{"formula": "L12 GeNi3", "case": "(111) in-plane biaxial strain of -1.5%", "xc": "MS-PBEl", "⟨vF⟩ [10⁵ m/s]": 1.608, "strain energy per atom [meV/atom]": 6.227, "average of the two in-plane principal stresses (tension taken as positive) [GPa]": -6.875}
{"formula": "BaPtCuZn", "sg": "R3m", "xc": "PBEsol+SOC", "remark": "doubtful", "⟨vF⟩ [10⁵ m/s]": 4.507}
{"formula": "hcp elemental barium", "sg": "P63/mmc", "case": "starting from the Cmcm structure", "xc": "HSE06", "remark": "doubtful", "⟨vF⟩ [10⁵ m/s]": 3.505}
{"formula": "AlIrMoW", "sg": "Pmmm", "xc": "TM", "remark": "doubtful", "⟨vF⟩ [10⁵ m/s]": 3.636}
{"formula": "TiZrZn2", "sg": "Fm-3m", "case": "on the lattice of HfZrZn2", "xc": "HSE06", "remark": "doubtful", "⟨vF⟩ [10⁵ m/s]": 3.399}
{"formula": "AgAuRuV", "sg": "Pmmm", "xc": "LDA", "remark": "doubtful", "⟨vF⟩ [10⁵ m/s]": 2.494}
{"formula": "SrLaYAg", "sg": "P4mm", "case": "on the lattice of CaLaYAg", "xc": "HSE06", "remark": "doubtful", "⟨vF⟩ [10⁵ m/s]": 3.228}
{"formula": "TiAl3 (titanium trialuminide)", "sg": "Pmmm", "xc": "MS2", "remark": "doubtful", "⟨vF⟩ [10⁵ m/s]": 4.092}
{"formula": "CaAg2In", "sg": "Fm-3m", "xc": "HISS", "remark": "doubtful", "⟨vF⟩ [10⁵ m/s]": 9.625}
{"formula": "beta-zirconium monosilicide", "sg": "Cmcm", "case": "(010) in-plane biaxial strain of +3%", "xc": "PBEsol", "remark": "doubtful", "⟨vF⟩ [10⁵ m/s]": 3.987}
{"formula": "In (indium metal)", "sg": "Cmcm", "xc": "LDA", "remark": "doubtful", "⟨vF⟩ [10⁵ m/s]": 13.95}
{"formula": "CuInSb2", "sg": "Cmmm", "xc": "PBEsol", "remark": "doubtful", "⟨vF⟩ [10⁵ m/s]": 8.106}
{"formula": "AlCaSr2", "sg": "P4mm", "xc": "r2SCAN-L", "remark": "doubtful", "⟨vF⟩ [10⁵ m/s]": 3.402}
{"formula": "ordered Hf0.5Ti0.5Ru", "sg": "Fm-3m", "case": "(001) in-plane biaxial strain of +1.2%", "xc": "mBEEF", "remark": "doubtful", "⟨vF⟩ [10⁵ m/s]": 5.306}
{"formula": "AgCoMg2", "sg": "P4/mmm", "case": "using the Mg2PtAg cell parameters", "xc": "PBEsol", "remark": "doubtful", "⟨vF⟩ [10⁵ m/s]": 3.271}
{"formula": "TiS", "sg": "P63/mmc", "case": "-2.4% biaxial strain in the (10-10) plane", "xc": "PBEsol", "⟨vF⟩ [10⁵ m/s]": 2.936, "strain energy per atom [meV/atom]": 15.12, "average of the two in-plane principal stresses (tension taken as positive) [GPa]": -7.405}
{"formula": "WAgGa2", "sg": "P4/mmm", "xc": "r²SCAN", "remark": "doubtful", "⟨vF⟩ [10⁵ m/s]": 6.792}
{"formula": "Ru3W", "sg": "P4/mmm", "xc": "rev-vdW-DF2", "remark": "doubtful", "⟨vF⟩ [10⁵ m/s]": 4.480}
{"formula": "Ge2Ir", "sg": "Fm-3m", "xc": "PBEsol", "remark": "doubtful", "⟨vF⟩ [10⁵ m/s]": 7.232}
{"formula": "PtV", "sg": "Pm-3m", "xc": "BLYP", "remark": "doubtful", "⟨vF⟩ [10⁵ m/s]": 2.928, "spin polarization near the Fermi level [%]": 54.85}
{"formula": "Ir3Rh", "sg": "Pm-3m", "xc": "HSE06", "remark": "doubtful", "⟨vF⟩ [10⁵ m/s]": 6.311}
{"formula": "Hf2NZn", "sg": "R-3m", "case": "(0001) in-plane biaxial strain of -1.2%", "xc": "HSE06", "remark": "doubtful", "⟨vF⟩ [10⁵ m/s]": 5.881}
{"formula": "AgCuSr2", "sg": "R3m", "xc": "HSE06", "remark": "doubtful", "⟨vF⟩ [10⁵ m/s]": 5.764}
{"formula": "GaRe3", "sg": "Fm-3m", "xc": "LDA", "remark": "doubtful", "⟨vF⟩ [10⁵ m/s]": 3.560}